Calculated properties

Crystal & Space group & Functional & Remark & Formation energy [eV per atom] & observed \\
\hline
In5Ti3 & No. 47 & AM05 & doubtful: it includes the strain energy of another functional's geometry & -0.16 & - \\
magnesium metagermanate (MgGeO3) & No. 155 & r2SCAN+rVV10 & - & -2.35 & MgGeO3 (phase not stated): formation enthalpy = -1208.3 kJ/mol (298 K) \\
Cu3Co & No. 139 & DFT-LDA & - & 0.17 & - \\
NiMg2S4 & No. 74 & BEEF-vdW & - & -0.79 & - \\
NiAs-type SnIr & - & r2SCAN meta-GGA & - & -0.27 & - \\
Zn2Au2Co2ZrHf & No. 115 & r2SCAN meta-GGA & doubtful: it includes the strain energy of another functional's geometry & -0.33 & - \\
Al5AgCo4 & No. 123 & MACE-MPA-0 (machine-learned potential) & - & -0.49 & - \\
Cd2Ag2ScLaSb4 & No. 156 & r2SCAN meta-GGA & - & -0.53 & - \\
In3Cd2ZnMn & No. 12 & HSE06 hybrid DFT & - & 0.08 & - \\
Cu3Ca2As & No. 166 & PET-OMat-S (machine-learned potential) & - & -0.31 & - \\
Ga2PdPtTi2 & No. 187 & r2SCAN meta-GGA & - & -0.79 & - \\
Mn3CoFe2 & No. 10 & DFT (PBEsol) & not the ground state; doubtful & 0.00 & - \\
Ga5InSb3As3 & No. 25 & SevenNet-0 (machine-learned potential) & - & -0.21 & - \\
C12H18Cd2Cl4N6Se2 & P-1 & rVV10 & - & -0.25 & - \\
Te2BiAsCl2 & No. 8 & OFR2 & doubtful: it includes the strain energy of another functional's geometry & -0.50 & - \\
FeTe3 & No. 11 & rev-vdW-DF2 & - & 0.03 & - \\
AlIn2P2As & No. 156 & r2SCAN meta-GGA & - & -0.45 & - \\
K2NiF4-type dicalcium silicate & - & TM & - & -3.07 & Ca2SiO4 (β, P21/c): formation enthalpy = -538 kcal/mol, or -3.333 eV/atom (single crystal, 298 K) \\
SiSe3 & No. 11 & MS2 & doubtful: it includes the strain energy of another functional's geometry & -0.10 & - \\
MnRh5 & No. 164 & r2SCAN meta-GGA & doubtful: it includes the strain energy of another functional's geometry & 0.00 & - \\
Rh3P2 & No. 115 & MS0 & doubtful: it includes the strain energy of another functional's geometry & -0.62 & - \\
W2TiSe6 & P-6m2 & PET-OMat-S (machine-learned potential) & doubtful: it includes the strain energy of another functional's geometry & -0.68 & - \\
silver aluminum sulfide (AgAlS2) & No. 160 & PET-OMAD-S (machine-learned potential) & - & -0.72 & - \\
CuHf3 & No. 221 & DFT (PBEsol) & - & 0.08 & - \\
Sc3Y5Sb6As2 & No. 166 & BEEF-vdW & doubtful: it includes the strain energy of another functional's geometry & -1.08 & - \\
NiRuMoNb & No. 216 & PET-OMat-S (machine-learned potential) & - & 0.11 & - \\
AgNa2PS4 & No. 82 & HSE06 hybrid DFT & - & -0.73 & - \\
TiV3Pb2Ge2 & P3m1 & r2SCAN+rVV10 & - & 0.06 & - \\
LiAgGeN2 & P-4m2 & SevenNet-l3i5 (machine-learned potential) & - & 0.17 & - \\
Pb5S2Se2Te & No. 12 & AM05 & doubtful: it includes the strain energy of another functional's geometry & -0.56 & - \\
Sr3Al3Si2NbO14 & P321 & HSE06 hybrid DFT & doubtful: it includes the strain energy of another functional's geometry & -3.18 & - \\
Ni2RhCo3 & No. 156 & N12 & doubtful: it includes the strain energy of another functional's geometry & 0.07 & - \\